Computed values

## tetragonal SrRuO3 (I4/mcm), +0.5% (110) biaxial strain
GGA-PBEsol results
lowest optical phonon frequency at Γ (imaginary shown as negative): -72.51 cm⁻¹

## In3AlN4 (R3m)
PET-MAD-S 1.6 (machine-learned potential) results
lowest optical phonon frequency at Γ (imaginary shown as negative): 65.89 cm⁻¹

## Zr3Mg2 (R-3m), on the lattice of Ti3Mg2
MACE-MPA-0 (machine-learned potential) results
lowest optical phonon frequency at Γ (imaginary shown as negative): 127.7 cm⁻¹

## Mn3FeNi2 (P4/mmm), -1.5% biaxial strain in the (110) plane
SevenNet-l3i5 (machine-learned potential) results
remark: doubtful: it relaxed to a cell whose proportions differ from the given one's by over 8%
lowest optical phonon frequency at Γ (imaginary shown as negative): 132.3 cm⁻¹

## Au3Pd2In (P-6m2)
GGA-PBEsol results
lowest optical phonon frequency at Γ (imaginary shown as negative): 38.13 cm⁻¹
ab-plane electron-phonon resistivity at 300 K: 6.091 uOhm cm
ρph(300 K) along c: 7.997 uOhm cm
dimensionless electron–phonon coupling λel-ph: 0.238
electron MFP at 300 K: 18.11 nm

## Ag5In (R32)
HSE06 hybrid DFT results
lowest optical phonon frequency at Γ (imaginary shown as negative): 67.06 cm⁻¹

## YInGe2O7 (C2), +2% (001) biaxial strain
GGA-PBEsol results
lowest optical phonon frequency at Γ (imaginary shown as negative): 91.33 cm⁻¹
average high-frequency dielectric constant: 3.797
long-wavelength index of refraction (isotropic average): 1.949

## Mn2GeSe4 (Cmmm)
r2SCAN meta-GGA results
remark: not the ground state
lowest optical phonon frequency at Γ (imaginary shown as negative): 72.55 cm⁻¹

## pyrite-type SnN2
r2SCAN meta-GGA results
lowest optical phonon frequency at Γ (imaginary shown as negative): 154.1 cm⁻¹
lattice thermal conductivity at 300 K, averaged over x, y and z: 56.64 W m-1 K-1
average lattice thermal conductivity of the isotopically pure crystal at 300 K: 64.16 W m-1 K-1

## Cs2GeF6 (Fm-3m)
GGA-PBEsol results
lowest optical phonon frequency at Γ (imaginary shown as negative): 59.61 cm⁻¹

## RbMgAgTe2 (I-4m2), uniaxially strained by +1% along [001]
GGA-PBEsol results
lowest optical phonon frequency at Γ (imaginary shown as negative): 47.15 cm⁻¹
average high-frequency dielectric constant: 6.318
long-wavelength index of refraction (isotropic average): 2.514

## Ca2HfZrSb4 (P2/m)
HSE06 hybrid DFT results
lowest optical phonon frequency at Γ (imaginary shown as negative): 57.39 cm⁻¹